At the r2SCAN molecular dynamics level, the recoil ejection of W from the surface of (110)-oriented tungsten with 4.7 × 10¹⁴ chlorine atoms/cm² added to its bare surface (kick along the outward normal to the W atom, which has 10 W-W and 2 W-Cl bonds to the surface and lies 1.83 Å below the highest atom, 0.85 nm² cell at 0 K, one trajectory after a recoil of 13.31 eV) shows a displacement of W along the outward surface normal after 158.46 fs of 3.53 Å, a displacement of W along the outward surface normal after 203.11 fs of 4.04 Å, a displacement of W along the outward surface normal after 252.23 fs of 4.50 Å, a displacement of W along the outward surface normal after 314.75 fs of 5.02 Å and a displacement of W along the outward surface normal after 377.26 fs of 5.51 Å.